DFT results

HISS gives H at an interstitial site in a-In₂O₃ (EF at CBM, ½H₂ as reference state, 180-atom structure no. 7) (remark: a learned potential made the glass; not checked against measurements; includes a lasting rearrangement of the glass) a formation energy of a hydroxyl with two nearby trapped electrons at the most stable site in charge state -1 of 0.18 eV. r2SCAN predicts that an O vacancy in amorphous In-Ga-Zn oxide (In:Ga:Zn = 1:1:4) (156-atom sample no. 2, Fermi level at the conduction band minimum, against ½O2) (remark: a learned potential made the glass; not checked against measurements) has a formation energy of the most favorable site in the 0 charge state of 2.91 eV. HSE06 (relaxed in HSE06) predicts that an O vacancy in amorphous In-Ga-Zn oxide (In:Ga:Zn = 3:2:1) (174-atom sample no. 2, Fermi level at the conduction band minimum, against ½O2) (remark: a learned potential made the glass; not checked against measurements; corrected for the glass's own relaxation) has a formation energy of the most favorable site in the +2 charge state of 1.67 eV. HSE06 gives H interstitial in amorphous In-Zn-O (In:Zn = 5:1) (EF at CBM, ½H₂ as reference state, 174-atom structure no. 4) (remark: a learned potential made the glass; not checked against measurements) a formation energy of the most favorable site in the +1 charge state of -1.68 eV and a formation energy E_f at the most favorable site for charge -1, with the -1 state restricted to the hydride of 1.12 eV. HSE06 predicts that oxygen vacancy in amorphous indium–gallium oxide (In:Ga atomic ratio 2:1) (EF at CBM, ½O₂ as reference state, 180-atom structure no. 8) (remark: a learned potential made the glass; not checked against measurements) has a formation energy of the most favorable site in the +2 charge state of 0.99 eV and a formation energy of the most favorable site in the 0 charge state of 2.21 eV. HSE06 gives interstitial H in amorphous InGaZnO4 of low density (5.24 g/cm³) (168-atom sample no. 2, Fermi level at the conduction band minimum, against ½H2) (remark: a learned potential made the glass; not checked against measurements; the trap may ionise in a larger cell) a formation energy of a hydroxyl with two nearby trapped electrons at the most stable site in charge state -1 of 0.07 eV. r2SCAN gives an O vacancy in amorphous In-Ga-Zn oxide (In:Ga:Zn = 2:1:2) (161-atom sample no. 4, Fermi level at the conduction band minimum, against ½O2) (remark: a learned potential made the glass; not checked against measurements; corrected for the glass's own relaxation) a formation energy of the most favorable site in the +2 charge state of 1.53 eV. HISS predicts that H interstitial in amorphous In-Ga-O (In:Ga = 3:1) (EF at CBM, ½H₂ as reference state, 180-atom structure no. 8) (remark: a learned potential made the glass; not checked against measurements) has a formation energy of the most favorable site in the +1 charge state of -1.32 eV and a formation energy E_f at the most favorable site for charge -1, with the -1 state restricted to the hydride of 0.89 eV.